DFT results

We ran HISS on the (11-20) surface plane of AgYOSe (R-3m) (9.9 Å thick) and found that its E_vac − E_CBM is 3.62 eV. When a neutral Sr vacancy in SnSrO3 (P21/m) (30-atom supercell) is calculated with DFT (LDA), the net μ_spin per cell is 2 μB and the largest atomic spin magnetic moment is 0.409 μB. We ran optPBE-vdW on a thin film exposing the (100) face of Ni2BaSi (~10 Å thick, outermost Ba replaced by La) and found that its near-Fermi-level density of states (DOS, window half-width ≈ 0.2 eV) is 0.782 states/eV per atom. When Mo2STe3 (C2/m) is calculated with DFT (r2SCAN) (remark: doubtful: it includes the strain energy of another functional's geometry), the ΔH_f is -0.45 eV per atom.